Computed values

Crystal; Space group; Functional; Result
C2H6ClN3OS; P21/c; r2SCAN+rVV10; "nearest-neighbour H–O distance 0.98 Å; nearest-neighbour H–N distance 1.02 Å; nearest-neighbour C–H distance 1.08 Å; nearest-neighbour C–N distance 1.29 Å; nearest-neighbour C–S distance 1.73 Å; nearest-neighbour H–Cl distance 2.12 Å"
Cu2AsF6; C2/c, monoclinic; r2SCAN+U+rVV10; "nearest-neighbour As–F distance 1.74 Å; nearest-neighbour Cu–F distance 1.93 Å"
RbAgCeCl6; P-31c, trigonal; r2SCAN+rVV10; "nearest-neighbour Ce–Cl distance 2.64 Å; nearest-neighbour Ag–Cl distance 2.72 Å; nearest-neighbour Rb–Cl distance 3.23 Å"
La3Ir7Pd2; R-3m, rhombohedral; DFT-r2SCAN; "d_NN(Ir–Ir) 2.67 Å; nearest-neighbour Ir–Pd distance 2.69 Å; nearest-neighbour La–Ir distance 3.08 Å; nearest-neighbour La–Pd distance 3.10 Å"
CaCu3In2; Cmcm, orthorhombic; DFT-r2SCAN; "d_NN(Cu–Cu) 2.36 Å; nearest-neighbour Cu–In distance 2.64 Å; nearest-neighbour Ca–Cu distance 2.95 Å"
Rb2KMg3H9; R-3m, rhombohedral; DFT-r2SCAN; "nearest-neighbour Mg–H distance 1.97 Å; nearest-neighbour K–H distance 2.96 Å; nearest-neighbour Rb–H distance 2.98 Å"
Ir2Zn3Al8; Cmmm; DFT-r2SCAN; "nearest-neighbour Ir–Al distance 2.48 Å; nearest-neighbour Zn–Al distance 2.58 Å"
Sr2Al2SiO7; P2_1, monoclinic; DFT-r2SCAN; "nearest-neighbour Si–O distance 1.60 Å; nearest-neighbour Al–O distance 1.71 Å; nearest-neighbour Sr–O distance 2.46 Å"
NiMnSe2; P-4m2, tetragonal; r2SCAN+rVV10; "nearest-neighbour Mn–Se distance 2.42 Å; nearest-neighbour Ni–Se distance 2.42 Å"
BaMg6Cd2; P4/mmm, tetragonal; DFT-r2SCAN; "d_NN(Cd–Cd) 2.89 Å; nearest-neighbour Mg–Cd distance 2.92 Å; d_NN(Mg–Mg) 3.11 Å; nearest-neighbour Ba–Cd distance 3.72 Å"
SrCaNi4Ge2; P-6m2; DFT-r2SCAN; "nearest-neighbour Ni–Ge distance 2.38 Å; nearest-neighbour Ca–Ni distance 2.80 Å; nearest-neighbour Sr–Ni distance 2.98 Å"
Y2AuGe; P2_1/m, monoclinic; DFT-r2SCAN; "nearest-neighbour Au–Ge distance 2.85 Å; nearest-neighbour Y–Au distance 2.99 Å"
Ag2GaGeS4; I-4, tetragonal; DFT-r2SCAN; "nearest-neighbour Ga–S distance 2.29 Å; nearest-neighbour Ge–S distance 2.42 Å; nearest-neighbour Ag–S distance 2.54 Å"
BaCaAuSb; F-43m, cubic; r2SCAN+rVV10; "nearest-neighbour Ba–Au distance 3.40 Å; nearest-neighbour Ba–Sb distance 3.40 Å; nearest-neighbour Ca–Au distance 3.40 Å"
CuTcF7; C2/c; r2SCAN+U; "nearest-neighbour Tc–F distance 1.83 Å; nearest-neighbour Cu–F distance 1.86 Å"
RbMoF6; Immm; r2SCAN+U; "nearest-neighbour Mo–F distance 1.88 Å; nearest-neighbour Rb–F distance 2.78 Å"
FeRh5Ir2; I4/mmm, tetragonal; DFT-r2SCAN; "nearest-neighbour Rh–Ir distance 2.68 Å; nearest-neighbour Fe–Rh distance 2.69 Å"
Li5FeF8; Cmmm, orthorhombic; r2SCAN+U; "nearest-neighbour Li–F distance 1.92 Å; nearest-neighbour Fe–F distance 1.93 Å"
CaFe2Al2B; P4/mmm, tetragonal; DFT-r2SCAN; "nearest-neighbour Fe–B distance 2.01 Å; nearest-neighbour Fe–Al distance 2.47 Å; nearest-neighbour Ca–B distance 2.82 Å"
Ba8Au5; C2/m, monoclinic; DFT-r2SCAN; nearest-neighbour Ba–Au distance 3.23 Å
TlCrGe2Br8; P-3, trigonal; r2SCAN+U+rVV10; "nearest-neighbour Ge–Br distance 2.41 Å; nearest-neighbour Cr–Br distance 2.51 Å; nearest-neighbour Tl–Br distance 3.44 Å"
In3ICl2; I4/mmm, tetragonal; r2SCAN+rVV10; "nearest-neighbour In–Cl distance 3.12 Å; nearest-neighbour In–I distance 3.28 Å"
CePaO4; I4_1/amd, tetragonal; DFT-r2SCAN; "nearest-neighbour Pa–O distance 2.32 Å; nearest-neighbour Ce–O distance 2.43 Å"
PbCrPaO6; P312, trigonal; DFT-r2SCAN; "nearest-neighbour Cr–O distance 2.00 Å; nearest-neighbour Pb–O distance 2.17 Å; nearest-neighbour Pa–O distance 2.20 Å"
Sr2PuRuO6; P21/c; DFT-r2SCAN; "nearest-neighbour Ru–O distance 1.97 Å; nearest-neighbour Pu–O distance 2.19 Å; nearest-neighbour Sr–O distance 2.53 Å"
FeGaO3; P1; r2SCAN+U; "nearest-neighbour Ga–O distance 1.82 Å; nearest-neighbour Fe–O distance 1.88 Å"
CaTi2S4; P-1, triclinic; DFT-r2SCAN; "nearest-neighbour Ti–S distance 2.42 Å; nearest-neighbour Ca–S distance 2.75 Å"
Y4Rh2IrCu; P4/mmm, tetragonal; DFT-r2SCAN; "nearest-neighbour Y–Ir distance 2.96 Å; nearest-neighbour Y–Rh distance 2.96 Å; nearest-neighbour Y–Cu distance 2.98 Å"
RbBiCu2F8; I422, tetragonal; DFT-r2SCAN; "nearest-neighbour Cu–F distance 1.89 Å; nearest-neighbour Bi–F distance 2.37 Å; nearest-neighbour Rb–F distance 2.76 Å"
SrPt3Rh4O12; Im-3, cubic; DFT-r2SCAN; "nearest-neighbour Pt–O distance 1.96 Å; nearest-neighbour Rh–O distance 2.04 Å; nearest-neighbour Sr–O distance 2.70 Å"
Cs2La10Co2I17; C2/m, monoclinic; r2SCAN+rVV10; "nearest-neighbour La–Co distance 2.36 Å; nearest-neighbour La–I distance 3.17 Å; nearest-neighbour Cs–I distance 4.08 Å"
GaP; P42/mnm; DFT-r2SCAN; nearest-neighbour Ga–P distance 2.34 Å